Simulation summary

monoclinic Ti<sub>3</sub>GeO<sub>8</sub> (space group P2/m)
functional: r2SCAN
ΔE<sub>f</sub>: -2.93 eV/atom

orthorhombic La<sub>3</sub>ZnO (space group Imma)
functional: r2SCAN+rVV10
ΔE<sub>f</sub>: -1.38 eV/atom

trigonal Mg<sub>2</sub>ZrN<sub>2</sub> (space group P-3m1)
functional: optB86b-vdW
ΔE<sub>f</sub>: -1.19 eV/atom

orthorhombic Hf<sub>2</sub>AlGe<sub>3</sub> (space group Amm2)
functional: r2SCAN
ΔE<sub>f</sub>: -0.47 eV/atom

triclinic Gd<sub>3</sub>CuO<sub>6</sub> (space group P-1)
functional: r2SCAN+U
ΔE<sub>f</sub>: -3.02 eV/atom

monoclinic In<sub>2</sub>ZrSe<sub>3</sub> (space group P2<sub>1</sub>/m)
functional: HSEsol
ΔE<sub>f</sub>: -0.93 eV/atom

cubic BaSr<sub>3</sub>O<sub>4</sub> (space group Pm-3m)
functional: HSE06
ΔE<sub>f</sub>: -2.67 eV/atom

La2MgTiO6 (space group P21/c)
functional: r2SCAN
ΔE<sub>f</sub>: -3.57 eV/atom

hexagonal YMgAg (space group P-62m)
functional: r2SCAN
ΔE<sub>f</sub>: -0.28 eV/atom

monoclinic KYP<sub>4</sub>O<sub>12</sub> (space group C2/c)
functional: r2SCAN+rVV10
ΔE<sub>f</sub>: -2.71 eV/atom

Ho2Pt8B (space group Pm)
functional: r2SCAN
ΔE<sub>f</sub>: -0.85 eV/atom

rhombohedral Sr<sub>14</sub>Sn<sub>3</sub>As<sub>12</sub> (space group R3)
functional: r2SCAN
ΔE<sub>f</sub>: -1.22 eV/atom